DFT results

We ran DFT-PBEsol on GaCrBr$_{2}$F in P4/mmm (non-spin-polarized) and found that its lattice constant a is 5.087 Å, its unit-cell parameter c is 3.765 Å, its ρ is 5.122 g/cm^3 and its mean nearest-neighbour (NN) spacing is 2.403 Å.